First-principles data

diamond cubic Si in Fd-3m, Cu on Si's site, charge -2, spin 1/2, about Cs symmetry, nucleus: Si with 1 Cu at 2.27 Å and 3 Si at 2.33 to 2.37 Å, 3.61 Å from the atom with the most spin, mean of 2 alike
functional: DD-PBE0 on HSE06 geometries
remark: the isotropic part lacks core polarization
A_iso(²⁹Si): -46.0 MHz
A_dip(²⁹Si) (A∥ = A_iso + 2A_dip): -7.40 MHz